{"compound": "NiO6RhSr2", "space_group": "Fm-3m", "method": "HSE06", "largest sphere-integrated Ni moment magnitude [μB]": 1.72, "largest sphere-integrated Rh moment magnitude [μB]": 1.37, "largest sphere-integrated O moment magnitude [μB]": 0.23}